Calculated properties

Mg substituting for one W atom at a depth of 4.4 Å in W(110) by rev-vdW-DF2 -> vertical offset of Mg above the highest atoms of the clean substrate -4.43 angstrom, displacement Δr of Mg from its nominal lattice site 0.01 angstrom, nearest-neighbor Mg–W distance 2.78 angstrom, q_Bader(Mg) 1.49 e, maximum displacement of the host atoms 0.04 angstrom
Mg in place of one Al atom in the top plane of the Al-terminated θ-CuAl2(001) surface by rev-vdW-DF2 (remark: run without spin, though it may be magnetic) -> vertical offset of Mg above the highest atoms of the clean substrate 0.40 angstrom, displacement Δr of Mg from its nominal lattice site 0.43 angstrom, nearest-neighbor Mg–Cu distance 2.65 angstrom, nearest-neighbor Mg–Al distance 2.80 angstrom, q_Bader(Mg) 1.27 e, maximum displacement of the host atoms 0.10 angstrom
Si-terminated CoSi2(111) slab with one Mg atom substituted for Si in its uppermost atomic plane by rev-vdW-DF2 -> vertical offset of Mg above the highest atoms of the clean substrate 0.56 angstrom, displacement Δr of Mg from its nominal lattice site 0.56 angstrom, nearest-neighbor Mg–Co distance 2.57 angstrom, nearest-neighbor Mg–Si distance 2.96 angstrom, q_Bader(Mg) 1.27 e, maximum displacement of the host atoms 0.05 angstrom